First-principles data

According to DFT-HSE06, an isolated sheet of rhombohedral CdCl₂ [R3̄m] (2 layers) has an electron affinity of 3.94 eV.
At the r2SCAN+rVV10 level, triclinic Mo₂S₈TiV [P1̄] shows a net moment of 0.14 μB/atom.
According to DFT (LDA), an isolated sheet of CdI2-type HfSe₂ (4 layers) has a cleavage energy of 0.24 J/m2.
At the DFT-HSE06 level, thortveitite-type As₂Mg₂O₇ shows a calculated smallest direct gap of 4.858 eV.
According to vdW-DF-cx, an isolated sheet of trigonal Pt₃Se₄Te₂ [P3m1] (1 layer) (remark: doubtful) has a work function of 4.81 eV.
According to rev-vdW-DF2, orthorhombic S₃SeW₂ [Pmn2₁] has a calculated band gap of 0.82 eV.
At the LAK level, a neutral silicon-site vacancy (V_Si) (site 2 of 5) in monoclinic C₃Si₅ [Pm] (32-atom cell) shows a density of states within about 0.4 eV of the Fermi level of 0.169 states/eV per atom.
At the AM05 level, a neutral zinc-on-mercury antisite (Zn_Hg) (site 4 of 4) in trigonal HgSSeZn [P3m1] (48-atom cell, from the pure elements) (remark: doubtful: it includes the strain energy of another functional's geometry) shows a defect formation energy of -0.98 eV.
At the MACE-MPA-0 (machine-learned potential) level, scandium at the titanium position (Sc_Ti) in 1T-Se₂Ti (under -3.6% of biaxial strain in the (0001) plane, 1 in 9) (remark: doubtful: it includes the strain energy of another functional's geometry) shows a substitution energy of -0.12 eV.
According to DFT-PBEsol, rhombohedral NaSbTe₂ (112̄0) [R3̄m] (6.5 Å film) has a surface energy of 0.49 J/m2.
At the WC level, monoclinic K₂PbSiTe₄ (010) [C2/m] (8.4 Å film) shows a calculated smallest direct gap of 1.368 eV.
According to DFT (LDA), monoclinic Ag₂Li (001) [P2/m] (20.2 Å film) has a surface energy of 1.02 J/m2.